When trigonal Hf3STe5 (P3m1) is calculated with rev-vdW-DF2, the lattice parameter a is 3.866 Å, the cell length c is 19.83 Å, the crystal density is 7.800 g cm⁻³ and the average nearest-neighbor distance ⟨d_NN⟩ is 2.808 Å. We ran r²SCAN on Ga2SbBi (P-4m2) and found that its lattice parameter a is 4.411 Å, its cell length c is 6.246 Å, its crystal density is 6.423 g cm⁻³ and its average nearest-neighbor distance ⟨d_NN⟩ is 2.689 Å. We ran r²SCAN on orthorhombic Ir3CuZn4 (Fmmm) and found that its lattice parameter a is 5.985 Å, its cell parameter along the b axis is 5.997 Å, its cell length c is 11.94 Å, its crystal density is 13.97 g cm⁻³ and its average nearest-neighbor distance ⟨d_NN⟩ is 2.585 Å. When monoclinic UCd2O5 (C2/c) (+1% biaxial strain in the (001) plane) is calculated with r²SCAN, the lattice parameter a is 11.76 Å, the cell length c is 7.978 Å, the crystal density is 7.666 g cm⁻³, the average nearest-neighbor distance ⟨d_NN⟩ is 2.085 Å, the minimum distance from Cd to its nearest neighbors is 2.174 Å and the (001) out-of-plane strain is -1.598 %.